First-principles data

r²SCAN run on CdSe (P63/mmc) finished: calculated minimum vertical band gap = 0.577 eV; vs lab value: CdSe (hexagonal, P63mc): band gap 1.75 eV